At the LDA level, ordered GaP₀.₅As₀.₅ (Ima2, #46) shows a heat of formation of -0.34 eV per atom.
According to PBEsol, MoTiSe₄ (Imma, #74) has a heat of formation of -0.74 eV per atom.
According to PET-OMat-S (machine-learned potential), IrPtSi (F4̄3m, #216) has a heat of formation of -0.67 eV per atom.
At the LDA level, Pb2HfZrO6 (P4/mmm) (remark: doubtful: it includes the strain energy of another functional's geometry) shows a heat of formation of -2.80 eV per atom.